Simulation summary

ScTiP2 (R-3m, No. 166) (at 15 gigapascals) was studied in hybrid DFT (HSE06), where its D(E) averaged from about 0.2 eV below to about 0.2 eV above E_F equals 0.373 states/eV per atom and its Fermi-surface average of v_F equals 6.005 10⁵ m/s.